## Ca3Mn4O8 (space group C2)
r²SCAN results
formation energy: -2.4 eV per atom

## hexagonal barium palladium hydride (BaPd₃H₆) (space group P6/mmm, No. 191)
r²SCAN results
formation energy: -0.3 eV per atom

## triclinic Na₄Al₃Si₃O₁₂(O₂) (space group P1, No. 1)
r²SCAN results
formation energy: -2.7 eV per atom

## orthorhombic titanium molybdenum mercury antimonide (Ti₄Mo₂HgSb) (space group Pmmm, No. 47)
r²SCAN results
formation energy: -0.1 eV per atom